{"compound": "Rb2WF6", "space_group": "#164", "method": "r2SCAN", "remark": "the magnetic order is undecided", "largest atomic magnetic moment [Bohr magnetons]": 0.92, "magnetization [T]": 0.16, "FM stabilisation energy against the most favourable competing order [meV per magnetic atom]": 0.0}
{"compound": "Pd5HgSb", "space_group": "P4/mmm", "system": "(100) surface", "method": "r2SCAN", "surface energy per unit area [J m-2]": 1.25}